Computed values

Within r2SCAN+rVV10, a surface O atom (bonded to 2 Hf, and to Zn of the adsorbate; 0.7 Å below the adsorbate-free surface's top heavy atom) beside the adsorbed product of the step O-ZnEt* + H2O → O-Zn(OH)* + C2H6 (earlier: ZnEt2 binds at O-H and loses Et as C2H6) on (-111)-oriented monoclinic HfO2 after surface hydroxylation (2.3 × 10¹⁴ terminal and 2.3 × 10¹⁴ bridging OH groups/cm²) (θ = 0.76 nm⁻²) (remark: the product may have lower forms) is found to have a shortest O–Hf bond of 1.99 Å, a max. O-Hf bond distance of 2.15 Å and an O–Zn bond length to the adsorbate of 1.90 Å.